GFN1-xTB (tight binding) gives WSSe (P-3m1) ([1-100] axis strained uniaxially by -2.4%) an average volume per atom of 17.6 A^3/atom. PBE gives CaPbTi2O6 (Amm2) an average volume per atom of 13.2 A^3/atom.